Simulation summary

hexagonal RbLiO (space group P63/mmc) was studied in SCAN, where its electron effective mass equals 0.39 m_e.
trigonal InB5N3P3 (space group P3m1) was studied in r²SCAN+D3(BJ), where its volume equals 10.1 Å³ per atom.
Within PBEsol, orthorhombic MgW (space group Cmmm) (-1% biaxial strain in the (010) plane) is found to have a mean density of states in a window of roughly ±0.2 eV centred on EF of 0.534 states/eV per atom, a strain-induced change in total energy of 2.911 meV/atom and an avg. in-plane stress (+ = tension) of -2.742 GPa.
CoPd2NiGe4 (space group Pm) (at 3 GPa) was studied in LDA, where its lattice constant a equals 5.481 Å, its b-axis length equals 3.373 Å, its lattice constant c equals 5.960 Å, its crystal density equals 9.358 g/cm^3, its mean nearest-neighbour distance equals 2.360 Å and its shortest Co nearest-neighbour distance equals 2.347 Å.
Within MACE-MPA-0 (machine-learned potential), tetragonal Mg2CdZnO4 (space group P4/mmm) (+2% biaxial strain in the (110) plane) is found to have a lowest q = 0 optical phonon frequency ν_opt (minus sign if imaginary) of 66.29 cm⁻¹.
Zn2SO (space group Cm) (+3% shear strain between [001] and [100]) was studied in GLLB-SC, where its electron effective mass equals 0.21 m_e.
Within MACE-MPA-0 (machine-learned potential), tetragonal Ti7Ag3Al4 (space group P4mm) is found to have a volume of 16.6 Å³ per atom.
monoclinic LiCa4GaAs4 (space group Cm) (+2.4% uniaxial strain along [001]) was studied in PBE, where its longest As bond length in the first coordination shell equals 3.109 Å and its average lateral strain equals -0.567 %.
Within r2SCAN, Ge8Se3Te5 (space group Cm) (+3% biaxial strain in the (001) plane) is found to have a lattice constant a of 7.916 Å, a b-axis length of 4.223 Å, a lattice constant c of 26.17 Å, a crystal density of 5.535 g/cm^3, a mean nearest-neighbour distance of 2.697 Å and a shortest Se nearest-neighbour distance of 2.566 Å.
tetragonal MgLa6In (space group P4/mmm) was studied in PBEsol, where its crystal density equals 6.486 g/cm^3, its mean nearest-neighbour distance equals 3.513 Å, its lattice constant a equals 4.997 Å, its lattice constant c equals 9.972 Å and its In-site bond length averaged over the 12 nearest neighbours equals 3.515 Å.
wurtzite cadmium telluride was studied in LDA (remark: doubtful: it includes the strain energy of another functional's geometry), where its ΔE relative to the B1 phase equals -113.3 meV/atom.
Within HSE06, hexagonal BeSc2P2S (space group P-6m2) is found to have a calculated minimum direct band gap of 1.986 eV.
trigonal Au9Ag2CuIn3 (space group P3m1) (at 8 GPa) was studied in rev-vdW-DF2, where its mean density of states in a window of roughly ±0.4 eV centred on EF equals 0.310 states/eV per atom.
Within Stillinger-Weber (force field), monoclinic CdZnS2 (space group Cm) (+0.5% uniaxial strain along [001]) is found to have a volume of 22.2 Å³ per atom.
cubic Zr9Mn7Tl2In12 (space group Fm-3m) was studied in PBE, where its enthalpy of formation equals -0.12 eV atom⁻¹.
monoclinic SiGe (space group Cm) (-1.5% uniaxial strain along [100]) was studied in GFN1-xTB (tight binding), where its strain-induced change in total energy equals 1.598 meV/atom and its uniaxial stress σ (positive in tension) equals -1.469 GPa.
Within rev-vdW-DF2, hexagonal MoSeTe (space group P-6m2) is found to have a crystal density of 7.346 g/cm^3, a mean nearest-neighbour distance of 2.639 Å, a lattice constant a of 3.416 Å, a lattice constant c of 13.54 Å and a Mo-site bond length averaged over the 6 nearest neighbours of 2.639 Å.
Within GFN1-xTB (tight binding), h-boron nitride (-3% biaxial strain in the (0001) plane) is found to have a strain-induced change in total energy of 61.30 meV/atom and an avg. in-plane stress (+ = tension) of -38.21 GPa.
Within PBE, rhombohedral In4S3Se3 (space group R32) (-3.6% biaxial strain in the (10-10) plane, other dimensions held) is found to have a strain-induced change in total energy of 29.57 meV/atom and an avg. in-plane stress (+ = tension) of -5.743 GPa.
hexagonal K2CdZnAs2 (space group P-6m2) was studied in PBEsol, where its single-crystal elastic constant C44 equals 13.47 GPa.
Within PBE, hexagonal magnesia (space group P63mc) is found to have a low-frequency dielectric constant of 6.0. Experiment gives MgO (Fm-3m) a static permittivity of 9.8 (at 10 GHz).
tetragonal CsRbFCl (space group P4mm) (+1.5% uniaxial strain along [110], other dimensions held) was studied in PBE, where its direction-averaged optical dielectric constant equals 2.164 and its n∞ (orientational average) equals 1.471.
Within PBEsol, orthorhombic SnPbZr2O6 (space group Pmm2) is found to have a calculated band-gap energy of 1.53 eV.
Within PBE+D3(BJ), trigonal In4SeS3 (space group P3m1) is found to have a hole effective mass mh* harmonically averaged over directions of 0.226 m_e, a GH of 15.76 GPa, an aggregate Young's modulus Y (VRH) of 40.08 GPa, a single-crystal elastic constant C11 of 70.83 GPa and a single-crystal elastic constant C12 of 23.37 GPa.